At the r²SCAN+rVV10//rev-vdW-DF2 level, the reaction HI* → H* + I* on Ir(111) precovered with 13.6 F per nm² (1.03 nm² cell) (remark: not checked against measurements; an adsorbed state may be short-lived) shows a reaction energy at infinite separation of the adsorbed species of -0.56 eV.
At the PW6B95-D3(BJ)//ωB97X-D3(BJ) level, the product complex of the gas-phase ligand exchange Si(CH3)2(OCH3)2 + Al(CH3)3 → Si(CH3)3(OCH3) + Al(CH3O)(CH3)2 (singlet) (remark: not checked against measurements) shows an enthalpy minus the summed enthalpies of the isolated reactants, all at 298 K of -116.1 kJ/mol.
At the PBEsol ΔSCF on r²SCAN+rVV10 geometries level, a surface Hf atom (bonded to 6 O, and to Cl of the adsorbate; 1.1 Å below the adsorbate-free surface's top heavy atom) beside intact adsorbed MoO2Cl2 on OH-terminated m-HfO2(001) (7.6 bridging OH nm⁻²) (adsorbate coverage of 0.95 per nm²) (remark: its lab check passed, but had no case like this; less sure for a transition metal in a compound) shows a Hf 4f7/2 core-level shift with respect to the substrate line of -0.06 eV.
According to LAK on r²SCAN+rVV10 geometries, 2H-phase MoTe2 (P63/mmc) with 4.17% Nb-for-Mo substitution (dopant concentration 5.4×10²⁰ cm⁻³) (bulk layered host at its undoped r2SCAN+rVV10 lattice constants, regularly spaced neutral dopants, without spin-orbit effects) (remark: not checked against measurements) has a distance of the Fermi level below the top of the valence band when as many holes are added to the undoped host's rigid bands of 0.121 eV and a rigid-band density of states at the Fermi level of the undoped host at the same hole concentration of 8.2e+21 per eV per cm³.
According to r²SCAN molecular dynamics, the recoil ejection of As from the surface of GaAs(100)-(2×2), ending in As-S pairs (kick along the outward normal to the As atom, which has 2 As-Ga and 1 As-S bonds to the surface and is outermost, 1.28 nm² cell at 0 K) (remark: not checked against measurements; from the kinematics of one elastic head-on hit from behind, so not a sputtering threshold) has a minimum He projectile energy E_min for the threshold recoil of 34.1 eV, a minimum Ne projectile energy E_min for the threshold recoil of 9.82 eV, a minimum Ar projectile energy E_min for the threshold recoil of 7.24 eV, a minimum Kr projectile energy E_min for the threshold recoil of 6.59 eV, a minimum Xe projectile energy E_min for the threshold recoil of 7.10 eV and a threshold electron energy for knock-on ejection of 189 keV.
According to rev-vdW-DF2, adsorbed SiH3Cl on the Si-terminated (111) surface of C54-phase TiSi2 at a CH3CH(CH3)O precoverage of 4.4 nm⁻² (slab cell with a surface area of 1.36 nm²) (remark: this method missed its lab check on clean surfaces; the surface itself rearranges; the layer rearranges into a lower form than its reference; an adsorbed state may be short-lived; the search may have missed a lower arrangement of the layer) has a surface binding energy of the adsorbate, Eb (negative if bound) of -0.22 eV.
According to HSE06 ΔSCF on r²SCAN+rVV10 geometries, an O atom (in CHO2; bonded to C, and to Zn of the surface; one of 2 alike) of reacted HCOOH (split into CHO2 (on Zn) and H (on O)) on bare wurtzite ZnO(10-10) (coverage 0.75 per nm²) (remark: other products may be lower) has a binding energy Eb of the oxygen 1s level with respect to the vacuum level of the surface without adsorbates (calibrated to one measured line) of 537.27 eV and an O 1s core-level shift with respect to the substrate line of 1.90 eV.
At the harmonic transition-state theory on optB88-vdW//rev-vdW-DF2 level, the reaction Ni(CH2CHCH2)2* + H* → Ni(CH2CHCH2)* + CH3CHCH2* on Ni/Si-terminated NiSi(111) precovered with 2.6 H per nm² (slab cell with a surface area of 1.16 nm²) (remark: the same calculation in rev-vdW-DF2 missed its lab check on clean surfaces' barriers; the layer rearranges into a higher form than its reference, and a lower one may exist; may be too fast, as any rise to the separated fragments isn't counted) shows a common logarithm of the rate constant of the forward reaction in s⁻¹ per site, at 200 °C and unit coverages of 7.5, a common logarithm of the rate constant of the forward reaction in s⁻¹ per site, at 300 °C and unit coverages of 8.6 and a common logarithm of the rate constant of the forward reaction in s⁻¹ per site, at 400 °C and unit coverages of 9.3.
According to r2SCAN, the complex formed by a native oxygen interstitial and a native oxygen interstitial in HfZrO4 [Pc] (polar orthorhombic phase, Hf and Zr in alternate (001) planes, charge +2, at a 3-fold site of O, C1 symmetry, atom: the O with the 3rd shortest nearest-neighbour distance of the defect's 3, with 1 O, 2 Hf and 1 Zr as neighbours) (remark: the structure may be metastable in r2SCAN) has an Einstein frequency along the stiffest axis (all other atoms fixed) of 694 1/cm, an Einstein wavenumber along the intermediate principal axis (all other atoms fixed) of 578 1/cm and a lowest principal Einstein frequency of the atom with the rest of the lattice held fixed of 358 1/cm.
According to r2SCAN, Hf at the Σ7 (21-30)[0001] symmetric tilt grain boundary in hcp Ru (substituting for Ru 2.3 Å from the boundary plane, one solute atom per 0.61 nm²) (remark: this method missed its lab check) has an E_seg relative to a substitutional site in bulk Ru (negative if bound) of -0.79 eV.
According to TASK, interstitial H near the interface of Al2O3 on cation-terminated In0.5Ga0.5As(001) (5.1 Å into the amorphous Al2O3 from interface 1, the upper cation-terminated (001) face of In0.5Ga0.5As against Al2O3, bonded to 1 O at charge +1, bonded to 2 Al at charge -1) (remark: one site in one model; one charge is only metastable; includes a wider rearrangement of the stack; the same calculation in HSE06 missed its lab check) has a thermodynamic charge transition level ε(+1/-1) referenced to the In0.5Ga0.5As valence band maximum of 2.01 eV.
At the r²SCAN+rVV10 level, the reaction Si-O + H2 → Si-H + H-O of one molecule with one Si-O bond in non-crystalline Hf2Si2O5N2 (attack on Si bonded to 1 O and 3 N, cleaving one typical 1.63 Å bond to O that bridges 2 Si at 132°) (remark: a learned potential made the glass) shows a ZPE(pre-reaction complex) − ZPE(free molecule) − ZPE(empty glass) of 0.12 eV.
At the r2SCAN level, interstitial F at the Σ5 (310)[001] symmetric tilt grain boundary in fluorite CoSi2 (1.12 solute atoms per nm²) (remark: not checked against measurements; a lower structure may exist) shows a segregation energy relative to the equivalent site in bulk CoSi2 (negative if bound), most stable site of -1.48 eV.
At the r²SCAN+rVV10 level, one H atom on a free-standing trigonal prismatic (1H) WSe2 monolayer with one top-plane Se atom removed (saddle-point configuration for penetration) (remark: the highest hop lies on one face, not in the crossing) shows a theoretical Γ-point energy gap Eg in a supercell with 80 sheet atoms of 0.59 eV.
According to r2SCAN, an In atom (bonded to 6 O; 3.70 Å from the defect) at an O vacancy with one H 4.4 Å away (charge +1; as H on metal; the missing O was bonded to 2 Ga and 1 Zn; the metals nearest to the vacant site are Ga at 1.8 Å, Ga at 2.0 Å, Zn at 2.7 Å, Zn at 2.9 Å and Zn at 3.2 Å) in amorphous InGaZnO4 (cooled at 3 K/ps) (remark: such values missed their lab check, which had only other elements; a learned potential made the glass) has a C_Q (e²qQ/h) of ¹¹⁵In of 188 MHz and an electric field gradient asymmetry parameter of 0.70.
According to RPBE//rev-vdW-DF2, the reaction Al(CH3)2ClF* → Al(CH3)2Cl* + F* on Al/Ru-terminated RuAl(110) (remark: an adsorbate has partly split; only an estimate, as no saddle converged) has a transition-state energy relative to the adsorbed reactant of 0.60 eV.